DFT results

1. CaLaTe2 in P4/mmm, No. 123: r2SCAN+rVV10 volume-normalized absorption cross section of a small nanosphere in water (400–700 nm) 6.0 μm²/μm³, volume-normalized absorption cross section of a small nanosphere in water (700–1350 nm) 24 μm²/μm³
2. Cs3LaSe6Y2 in C2/m, No. 12: r2SCAN+rVV10 formation energy relative to the convex hull 5 meV/atom, cohesive energy (E_coh) 4.68 eV atom⁻¹, crystal density 4.95 g cm⁻³
3. CMg23Pr6 in Fm-3m, No. 225: r²SCAN (remark: 4f levels left out) calculated band gap Eg 0.00 eV
4. AgAs2CuO6 in C2/c, No. 15: r²SCAN net spin moment 0.00 μB/atom
5. BiGeO5Yb in Pbca, No. 61: r²SCAN avg. Bader vol. (Yb) 12.2 Å3, avg. Bader vol. (Bi) 20.1 Å3, avg. Bader vol. (Ge) 7.7 Å3, avg. Bader vol. (O) 14.1 Å3
6. GaMg6Pt5 in Immm, No. 71: r²SCAN plasma frequency 5.74 eV, √⟨v_F²⟩ 8.60 ×10⁵ m/s, ρ0λ product 14.2 ×10⁻¹⁶ Ω m², minimum plasma frequency 4.66 eV, Drude plasma energy (maximum over directions) 6.96 eV, best-axis ρλ 10.0 ×10⁻¹⁶ Ω m²
7. C14H10MnN6O4 in Cc, No. 9: r2SCAN+rVV10 average electron effective mass 10.00 m₀
8. Cu4Si in I4/m: r²SCAN interband imaginary permittivity ε″ at 3 eV 12, interband imaginary permittivity ε″ at 5 eV 6.6